Simulation summary

Within r²SCAN+rVV10, the reaction MoO2(acac)2 → C10H13MoO6* + H* (by C-H scission; MoO2(acac)2 = bis(acetylacetonato)dioxomolybdenum) at a full inhibitor layer of (dimethylamino)trimethylsilane (bound by SiMe3(NMe2) → SiC5H14N* + ½ H2; 2.0 per nm²) on bare (110) face of tungsten (cell footprint 1.48 nm²) is found to have a reacting C-H distance at the transition state of 1.59 Å, a reacting H-W distance at the transition state of 2.02 Å and a reacting C-W distance at the transition state of 3.02 Å.
The reaction Hf(MeCp)2Me2 → C14H19Hf* + H* (by C-H scission; Hf(MeCp)2Me2 = dimethylbis(methylcyclopentadienyl)hafnium) at a full inhibitor layer of aniline (bound by aniline → C6H6N* + ½ H2; 1.9 per nm²), less one molecule per cell, on bare Ru(0001) (1.57 nm² cell) was studied in r²SCAN+rVV10, where its reacting C-H distance at the transition state equals 1.50 Å, its reacting H-Ru distance at the transition state equals 1.74 Å and its reacting C-Ru distance at the transition state equals 2.15 Å.
The reaction Ru(EtCp)2 → C14H17Ru* + H* (by C-H scission; Ru(EtCp)2 = bis(ethylcyclopentadienyl)ruthenium) at a full inhibitor layer of (dimethylamino)trimethylsilane (bound by SiMe3(NMe2) → SiC5H14N* + ½ H2; 1.9 per nm²) on bare (110) face of copper (cell footprint 1.08 nm²) was studied in r²SCAN+rVV10, where its reacting C-H distance at the transition state equals 1.85 Å, its reacting H-Cu distance at the transition state equals 1.56 Å and its reacting C-Cu distance at the transition state equals 2.16 Å.